Crystal  Symmetry  Case  Method  Remark  Result
monoclinic La$_2$FeMoCu$_2$Al$_{10}$  C2  -  HSE  -  density of states within about 0.4 eV of the Fermi level 0.332 states/eV per atom; spin polarisation near the Fermi level -5.98 %
HoRu2Ge2  I4/mmm  -  GGA-PBEsol  -  magnetic moment 0.74 μB/atom
(110) orthorhombic Ga$_3$PAs$_2$ surface  C222$_1$  5.3 Å film  GGA-PBEsol  doubtful: the cells may differ in a second way, such as a distortion that only some of them made, so their differences needn't come from the stated change  ionization potential 4.79 eV
(100) orthorhombic SrMg$_2$In$_6$ surface  Immm  8.9 Å film  GGA-PBEsol  -  work function 3.78 eV